formula	symmetry	theory	volume [Å³ per atom]
CdZnSi2As4	I-4	DFT-r2SCAN	22.7
AcSBr	Pbca	r2SCAN+rVV10	32.1